DFT results

Task: estimate the r2SCAN shifted to the HSE06 gap result for Cs3Yb(SO4)3 in Cc.
Answer: refractive index at long wavelengths 1.51, electronic permittivity 2.29, refractive index at 589 nm 1.52, birefringence at long wavelengths 0.005, birefringence at 589 nm 0.006 and Abbe number 69

Task: estimate the r2SCAN+rVV10 result for C6FeKN3O3 in R-3, no. 148.
Answer: net magnetic moment 0.0 μB per atom

Q: What does r2SCAN give for Y6Ru5Cu in Cmmm?
A: The states at the Fermi level is 0.51 per eV per atom.

Task: estimate the r2SCAN result for Ge3IrLa2Ni4 in P-4m2, no. 115.
Answer: mean Bader basin volume (La) 20.2 Å³, mean Bader basin volume (Ni) 14.0 Å³, mean Bader basin volume (Ir) 20.9 Å³ and mean Bader basin volume (Ge) 17.7 Å³

Task: estimate the r2SCAN+rVV10 result for Br7Pu2Rb in Cmmm, no. 65.
Answer: hole mass (along a) 40 m_e and hole mass (along b) 47 m_e

Q: What does r2SCAN+rVV10 shifted to the HSE06 gap give for BaSrZnS3 in Pnma?
A: The onset of direct absorption at 1 per μm is 3.71 eV, the theoretical onset above band gap is 0.56 eV, the onset of direct absorption at 10 per μm is 4.18 eV, the direct absorption at 589 nm is 0.00 per μm and the efficiency of an ideal solar cell 0.5 μm thick by direct absorption is 0.7 %.

Task: estimate the r2SCAN result for AuCa5Sn4 in P4/mmm, no. 123.
Answer: absorption of a small sphere in water (400 to 700 nm) 29 μm²/μm³ and absorption of a small sphere in water (700 to 1350 nm) 3.6 μm²/μm³

Task: estimate the r2SCAN result for Au2Ni in I4/mmm, no. 139.
Answer: plasma frequency 5.20 eV, rms Fermi velocity 5.76 ×10⁵ m/s, resistivity times mean free path 11.9 ×10⁻¹⁶ Ω m², lowest plasma frequency 5.20 eV, highest plasma frequency 5.22 eV and resistivity times mean free path along best axis 11.8 ×10⁻¹⁶ Ω m²

Task: estimate the r2SCAN result for InIrPdSc in F-43m, no. 216.
Answer: interband ε2 (3 eV) 11 and interband ε2 (5 eV) 13

Q: What does r2SCAN+rVV10 give for Ag2Te2Se5 in Ima2?
A: The theoretical least direct gap with spin-orbit coupling is 0.31 eV.

Task: estimate the r2SCAN+rVV10 result for Cl9Mg2PbRb3 in P-3m1, no. 164.
Answer: electrons per atom (filled shells, Rb 4p) 6.0, band centre from the valence band top (filled shells, Rb 4p) -9.26 eV, electrons per atom (filled shells, Pb 6s) 2.0, band centre from the valence band top (filled shells, Pb 6s) -5.47 eV, electrons per atom (filled shells, Pb 6p) 1.3 and electrons per atom (filled shells, Cl 3p) 5.7

Task: estimate the r2SCAN result for CaNi2Sn in Pmma, no. 51.
Answer: reflectance (450 nm) 51 %, reflectance (550 nm) 53 %, reflectance (633 nm) 60 % and reflectance (650 nm) 61 %